First-principles data

When MnGa₂Al₆ (No. 189) is calculated with PET-OMat-S (machine-learned potential), the elastic constant C44 is 21.54 GPa, the Poisson's ratio (Hill average) is 0.345, the longitudinal speed of sound in a polycrystal is 5.495 km/s, the transverse speed of sound in a polycrystal is 2.676 km/s and the elastic Debye temperature is 355.3 K. We ran DFT (PBEsol) on Ni₂AgSb (No. 225) and found that its elastic constant C44 is 58.58 GPa, its Drude plasma energy (mean over directions) is 6.052 eV, its resistivity times mean free path, ρλ (mean over directions) is 8.170 10⁻¹⁶ Ω m², its Poisson's ratio (Hill average) is 0.403, its longitudinal speed of sound in a polycrystal is 4.435 km/s and its transverse speed of sound in a polycrystal is 1.785 km/s. When Ni₂CuGa₃ (No. 164) is calculated with PET-OMat-S (machine-learned potential), the elastic constant C44 is 29.38 GPa, the Poisson's ratio (Hill average) is 0.395, the longitudinal speed of sound in a polycrystal is 4.522 km/s, the transverse speed of sound in a polycrystal is 1.883 km/s and the elastic Debye temperature is 271.4 K. When MgAg₂GeO₄ (No. 82) is calculated with PET-MAD-S 1.6 (machine-learned potential) (remark: doubtful: the cell is unstable against strain in DFT), the elastic constant C44 is 10.76 GPa, the Poisson's ratio (Hill average) is 0.428, the longitudinal speed of sound in a polycrystal is 4.617 km/s, the transverse speed of sound in a polycrystal is 1.636 km/s and the elastic Debye temperature is 230.9 K. We ran SevenNet-0 (machine-learned potential) on KLaZr₂O₆ (No. 123) and found that its elastic constant C44 is 63.11 GPa, its Poisson's ratio (Hill average) is 0.290, its longitudinal speed of sound in a polycrystal is 7.120 km/s, its transverse speed of sound in a polycrystal is 3.873 km/s and its elastic Debye temperature is 526.4 K. We ran PET-MAD-S 1.6 (machine-learned potential) on Ti₂MoC₂Si (No. 187) and found that its elastic constant C44 is 153.4 GPa, its Poisson's ratio (Hill average) is 0.249, its longitudinal speed of sound in a polycrystal is 7.747 km/s, its transverse speed of sound in a polycrystal is 4.478 km/s and its elastic Debye temperature is 647.6 K. When CrMn₂Pt (No. 123) is calculated with PET-OMat-S (machine-learned potential), the elastic constant C44 is 135.2 GPa, the Poisson's ratio (Hill average) is 0.158, the longitudinal speed of sound in a polycrystal is 4.897 km/s, the transverse speed of sound in a polycrystal is 3.123 km/s and the elastic Debye temperature is 428.2 K. We ran PET-OMAD-S (machine-learned potential) on BaMg4Ge3 (P4/mmm) and found that its elastic constant C44 is 37.82 GPa, its Poisson's ratio (Hill average) is 0.202, its longitudinal speed of sound in a polycrystal is 4.758 km/s, its transverse speed of sound in a polycrystal is 2.906 km/s and its elastic Debye temperature is 335.5 K. When Hf₂TiAg (No. 123) is calculated with PET-MAD-S 1.6 (machine-learned potential), the elastic constant C44 is 68.73 GPa, the Poisson's ratio (Hill average) is 0.346, the longitudinal speed of sound in a polycrystal is 3.779 km/s, the transverse speed of sound in a polycrystal is 1.834 km/s and the elastic Debye temperature is 227.4 K. When ZrV₂B₂ (No. 139) is calculated with SevenNet-0 (machine-learned potential), the elastic constant C44 is 71.59 GPa and the Poisson's ratio (Hill average) is 0.389. When ZrAuGa (No. 186) is calculated with PET-OMat-S (machine-learned potential), the elastic constant C44 is 62.93 GPa, the Poisson's ratio (Hill average) is 0.290, the longitudinal speed of sound in a polycrystal is 4.301 km/s, the transverse speed of sound in a polycrystal is 2.339 km/s and the elastic Debye temperature is 291.7 K. When CaLaAsSe (R3m) is calculated with PET-OMAD-S (machine-learned potential), the elastic constant C44 is 36.55 GPa, the Poisson's ratio (Hill average) is 0.285, the longitudinal speed of sound in a polycrystal is 4.101 km/s, the transverse speed of sound in a polycrystal is 2.248 km/s and the elastic Debye temperature is 247.1 K.